Relaxed structures from a DFT study of the reaction Si(SiH3)4(g) + H* → Si(SiH3)3* + SiH4(g) (exchange with a surface group; the two bonds swap partners) at a surface Ge atom on H-covered Ge(110)

They can include metastable forms and reference structures, such as a clean host or a free molecule. Learned potentials proposed many of the starting structures, and made any amorphous part.

A slab (Ge60H36Si5), relaxed in r2SCAN+rVV10 with the first 24 atoms held:
101
Lattice="12.0007 0 0 0 11.3144 0 0 0 30" pbc="T T F"
H 0 0.889 6
H 4 0.889 6
H 8.001 0.889 6
H 2 3.354 6
H 6 3.354 6
H 10.001 3.354 6
H 0 6.546 6
H 4 6.546 6
H 8.001 6.546 6
H 2 9.011 6
H 6 9.011 6
H 10.001 9.011 6
Ge 0 0 7.257
Ge 4 0 7.257
Ge 8.001 0 7.257
Ge 2 4.243 7.257
Ge 6 4.243 7.257
Ge 10.001 4.243 7.257
Ge 0 5.657 7.257
Ge 4 5.657 7.257
Ge 8.001 5.657 7.257
Ge 2 9.9 7.257
Ge 6 9.9 7.257
Ge 10.001 9.9 7.257
Ge 0.001 1.415 9.236
Ge 4 1.415 9.237
Ge 7.999 1.415 9.237
Ge 2 2.827 9.235
Ge 6 2.827 9.238
Ge 10.001 2.825 9.235
Ge -0.001 7.074 9.235
Ge 4 7.073 9.236
Ge 8 7.073 9.234
Ge 2 8.486 9.237
Ge 5.999 8.485 9.237
Ge 9.999 8.485 9.237
Ge 0.001 0 11.227
Ge 4.001 0.006 11.233
Ge 7.997 0.002 11.23
Ge 1.999 4.24 11.227
Ge 6 4.241 11.232
Ge 10 4.239 11.227
Ge 3.999 5.655 11.226
Ge 8.001 5.655 11.222
Ge 11.999 5.656 11.224
Ge 2.002 9.9 11.23
Ge 5.998 9.899 11.23
Ge 9.999 9.903 11.227
Ge 0.001 1.411 13.222
Ge 4 1.419 13.231
Ge 7.997 1.415 13.226
Ge 1.997 2.83 13.222
Ge 6.001 2.837 13.236
Ge 10.001 2.823 13.22
Ge 3.998 7.064 13.222
Ge 8.004 7.073 13.208
Ge 11.997 7.073 13.213
Ge 2 8.481 13.22
Ge 5.999 8.479 13.22
Ge 10 8.489 13.217
Ge 1.985 4.259 15.196
Ge 6.011 4.278 15.21
Ge 10.003 4.256 15.187
Ge 3.99 5.638 15.202
Ge 8.017 5.655 15.184
Ge 11.992 5.651 15.186
Ge 1.999 9.906 15.195
Ge 6 9.907 15.193
Ge 9.999 9.914 15.194
Ge 0.001 11.295 15.195
Ge 3.999 11.289 15.194
Ge 7.998 11.296 15.197
H 0.003 0.877 16.449
H 1.958 3.352 16.439
H 10 3.368 16.447
H 3.974 6.558 16.438
H 8.058 6.573 16.418
H 11.978 6.556 16.432
H 1.998 9.006 16.447
H 5.999 9.007 16.445
H 9.999 9.015 16.447
H 4.004 0.865 16.451
H 7.994 0.877 16.451
H 6.029 3.378 16.461
H 3.948 2.789 17.804
H 5.973 6.758 17.865
H 1.891 5.744 18.059
H 7.266 4.908 18.719
Si 6.288 5.968 19.08
H 2.838 7.717 19.078
Si 4.065 2.838 19.282
Si 2.465 6.297 19.313
H 5.234 2.019 19.693
H 2.835 2.245 19.871
Si 4.33 5.049 19.981
H 6.923 6.874 20.073
H 1.414 6.25 20.363
Si 4.496 5.117 22.309
H 5.753 4.465 22.758
H 4.502 6.527 22.777
H 3.345 4.413 22.931

A slab (Ge60H32Si4), relaxed in r2SCAN+rVV10 with the first 24 atoms held:
96
Lattice="12.0007 0 0 0 11.3144 0 0 0 30" pbc="T T F"
H 0 0.889 6
H 4 0.889 6
H 8.001 0.889 6
H 2 3.354 6
H 6 3.354 6
H 10.001 3.354 6
H 0 6.546 6
H 4 6.546 6
H 8.001 6.546 6
H 2 9.011 6
H 6 9.011 6
H 10.001 9.011 6
Ge 0 0 7.257
Ge 4 0 7.257
Ge 8.001 0 7.257
Ge 2 4.243 7.257
Ge 6 4.243 7.257
Ge 10.001 4.243 7.257
Ge 0 5.657 7.257
Ge 4 5.657 7.257
Ge 8.001 5.657 7.257
Ge 2 9.9 7.257
Ge 6 9.9 7.257
Ge 10.001 9.9 7.257
Ge 0.002 1.415 9.238
Ge 3.999 1.415 9.236
Ge 7.999 1.416 9.236
Ge 2.002 2.829 9.236
Ge 5.997 2.829 9.233
Ge 10.001 2.826 9.235
Ge 0.001 7.075 9.23
Ge 8.001 7.072 9.236
Ge 2.002 8.484 9.236
Ge 5.998 8.479 9.228
Ge 10 8.485 9.235
Ge 3.998 7.066 9.257
Ge 2.002 4.241 11.229
Ge 5.998 4.246 11.221
Ge 10.004 4.244 11.223
Ge 0.003 5.658 11.215
Ge 8.002 5.656 11.227
Ge 2.002 9.896 11.229
Ge 5.996 9.896 11.209
Ge 9.999 9.899 11.227
Ge 0 11.313 11.231
Ge 3.999 11.313 11.226
Ge 7.998 11.313 11.226
Ge 3.998 5.662 11.276
Ge 4.001 1.406 13.223
Ge 8.003 1.422 13.213
Ge 11.999 1.413 13.225
Ge 2.001 2.822 13.215
Ge 5.995 2.826 13.2
Ge 10.002 2.833 13.217
Ge -0.001 7.071 13.202
Ge 8 7.069 13.222
Ge 1.995 8.491 13.229
Ge 6.004 8.486 13.198
Ge 10 8.484 13.219
Ge 3.997 7.082 13.299
Ge 6.024 9.925 15.146
Ge 2.001 4.248 15.188
Ge 5.988 4.249 15.171
Ge 9.995 4.261 15.191
Ge 7.987 5.638 15.195
Ge 11.999 5.638 15.163
Ge 1.999 9.918 15.202
Ge 10.006 9.914 15.192
Ge 0.001 11.304 15.203
Ge 4.01 11.289 15.201
Ge 8.016 11.311 15.183
Ge 3.994 5.662 15.325
H 6.076 8.971 16.349
H 8.001 0.883 16.442
H 1.963 3.338 16.432
H 6.027 3.306 16.388
H 10.008 3.365 16.444
H 7.972 6.533 16.45
H 11.976 6.577 16.381
H 1.994 9.005 16.444
H 9.995 9.02 16.447
H 4.027 0.874 16.452
H 11.992 0.888 16.454
Si 3.906 6.406 17.634
H 4.274 9.607 18.056
H 1.01 5.146 18.335
H 0.98 7.567 18.377
H 4.458 3.381 18.552
H 6.468 4.726 18.593
Si 4.809 8.337 18.608
H 6.294 8.365 18.583
Si 1.797 6.361 18.668
Si 5.005 4.73 18.857
H 4.377 8.237 20.03
H 2.083 6.339 20.128
H 4.794 5.01 20.302

A slab (Ge60H36Si5), relaxed in r2SCAN+rVV10 with the first 24 atoms held:
101
Lattice="12.0007 0 0 0 11.3144 0 0 0 30" pbc="T T F"
H 0 0.889 6
H 4 0.889 6
H 8.001 0.889 6
H 2 3.354 6
H 6 3.354 6
H 10.001 3.354 6
H 0 6.546 6
H 4 6.546 6
H 8.001 6.546 6
H 2 9.011 6
H 6 9.011 6
H 10.001 9.011 6
Ge 0 0 7.257
Ge 4 0 7.257
Ge 8.001 0 7.257
Ge 2 4.243 7.257
Ge 6 4.243 7.257
Ge 10.001 4.243 7.257
Ge 0 5.657 7.257
Ge 4 5.657 7.257
Ge 8.001 5.657 7.257
Ge 2 9.9 7.257
Ge 6 9.9 7.257
Ge 10.001 9.9 7.257
Ge 0.002 1.416 9.235
Ge 4.001 1.416 9.237
Ge 8 1.416 9.237
Ge 2.001 2.827 9.234
Ge 6.001 2.828 9.239
Ge 10.002 2.826 9.235
Ge 0.001 7.074 9.236
Ge 4.002 7.073 9.236
Ge 8.001 7.074 9.233
Ge 2.002 8.486 9.237
Ge 6.001 8.486 9.237
Ge 10.001 8.486 9.237
Ge 0.003 0.001 11.226
Ge 4.003 0.007 11.233
Ge 7.999 0.005 11.231
Ge 2.001 4.241 11.225
Ge 6.002 4.242 11.234
Ge 10.003 4.24 11.227
Ge 0.001 5.657 11.225
Ge 4.002 5.656 11.225
Ge 8.003 5.656 11.22
Ge 2.004 9.902 11.229
Ge 6 9.901 11.229
Ge 10.002 9.906 11.226
Ge 0.004 1.412 13.221
Ge 4.004 1.421 13.231
Ge 7.999 1.417 13.228
Ge 2 2.83 13.219
Ge 6.004 2.841 13.242
Ge 10.004 2.824 13.221
Ge 0 7.075 13.215
Ge 4 7.066 13.219
Ge 8.007 7.076 13.204
Ge 2.003 8.484 13.22
Ge 6.002 8.481 13.218
Ge 10.004 8.491 13.216
Ge 1.989 4.26 15.191
Ge 6.014 4.288 15.216
Ge 10.005 4.258 15.187
Ge 3.99 5.643 15.2
Ge 8.023 5.661 15.179
Ge 11.997 5.65 15.188
Ge 2.003 9.908 15.195
Ge 6.004 9.906 15.193
Ge 10.003 9.914 15.194
Ge 0.005 11.296 15.195
Ge 4.004 11.291 15.194
Ge 8.001 11.296 15.197
H 0.006 0.879 16.447
H 1.967 3.354 16.435
H 9.998 3.371 16.447
H 3.962 6.563 16.435
H 8.07 6.583 16.41
H 11.989 6.552 16.437
H 2.004 9.008 16.446
H 6.002 9.007 16.445
H 10.004 9.014 16.445
H 4.008 0.866 16.452
H 7.996 0.875 16.452
H 6.038 3.396 16.473
H 3.864 2.802 17.832
H 6.002 6.641 17.789
H 1.943 5.654 18.151
H 7.434 5.081 18.95
Si 6.32 6.052 19.114
H 2.813 7.634 19.22
Si 4.261 2.81 19.261
H 5.558 2.099 19.399
Si 2.505 6.193 19.417
H 3.229 2.075 20.039
Si 4.434 5.01 20.023
H 6.774 7.147 20.011
H 1.467 6.072 20.474
Si 4.661 5.023 22.348
H 5.938 4.377 22.746
H 4.666 6.422 22.85
H 3.539 4.291 22.987

A slab (Ge60H36Si5), relaxed in r2SCAN+rVV10 with the first 24 atoms held:
101
Lattice="12.0007 0 0 0 11.3144 0 0 0 30" pbc="T T F"
H 0 0.889 6
H 4 0.889 6
H 8.001 0.889 6
H 2 3.354 6
H 6 3.354 6
H 10.001 3.354 6
H 0 6.546 6
H 4 6.546 6
H 8.001 6.546 6
H 2 9.011 6
H 6 9.011 6
H 10.001 9.011 6
Ge 0 0 7.257
Ge 4 0 7.257
Ge 8.001 0 7.257
Ge 2 4.243 7.257
Ge 6 4.243 7.257
Ge 10.001 4.243 7.257
Ge 0 5.657 7.257
Ge 4 5.657 7.257
Ge 8.001 5.657 7.257
Ge 2 9.9 7.257
Ge 6 9.9 7.257
Ge 10.001 9.9 7.257
Ge 0.001 1.415 9.236
Ge 4.001 1.415 9.237
Ge 8 1.415 9.237
Ge 2 2.826 9.235
Ge 6.001 2.827 9.236
Ge 10.001 2.825 9.235
Ge 0 7.074 9.235
Ge 4.001 7.073 9.235
Ge 8.001 7.073 9.235
Ge 2.001 8.485 9.237
Ge 6 8.485 9.237
Ge 10.001 8.486 9.236
Ge 0.002 0.002 11.229
Ge 4.001 0.005 11.232
Ge 7.998 0.002 11.231
Ge 2.001 4.24 11.227
Ge 6.001 4.24 11.229
Ge 10.001 4.238 11.227
Ge 0 5.655 11.223
Ge 4.001 5.654 11.223
Ge 8.001 5.655 11.223
Ge 2.002 9.9 11.229
Ge 5.999 9.9 11.23
Ge 10.001 9.904 11.226
Ge 0.003 1.414 13.224
Ge 4.001 1.419 13.229
Ge 7.998 1.413 13.228
Ge 2 2.834 13.226
Ge 6.002 2.835 13.231
Ge 10.001 2.824 13.221
Ge 4 7.062 13.217
Ge 8.004 7.072 13.211
Ge 11.998 7.072 13.211
Ge 2.001 8.48 13.219
Ge 5.999 8.479 13.22
Ge 10.001 8.488 13.216
Ge 1.99 4.266 15.2
Ge 6.01 4.271 15.205
Ge 10.001 4.257 15.188
Ge 3.998 5.642 15.198
Ge 8.012 5.653 15.186
Ge 11.991 5.652 15.187
Ge 2 9.906 15.193
Ge 6 9.905 15.195
Ge 10.002 9.912 15.192
Ge 0.002 11.294 15.194
Ge 4 11.29 15.194
Ge 7.999 11.293 15.198
H 0.004 0.874 16.449
H 1.97 3.355 16.442
H 10 3.366 16.445
H 3.994 6.572 16.426
H 8.041 6.565 16.427
H 11.966 6.564 16.428
H 2 9.007 16.446
H 5.998 9.006 16.448
H 10.007 9.012 16.443
H 4 0.866 16.451
H 7.995 0.871 16.455
H 6.032 3.365 16.451
H 4.011 2.782 17.876
H 1.919 5.839 17.917
H 6.017 6.005 17.894
Si 2.159 6.153 19.348
Si 3.905 2.781 19.356
Si 5.999 5.955 19.377
H 2.358 7.62 19.484
H 2.613 2.152 19.737
H 7.174 5.167 19.836
H 5.017 1.966 19.911
H 6.123 7.342 19.898
Si 4.019 4.979 20.139
H 0.949 5.764 20.119
Si 4.008 5.001 22.474
H 2.787 4.329 22.987
H 5.202 4.29 23.001
H 4.028 6.398 22.98
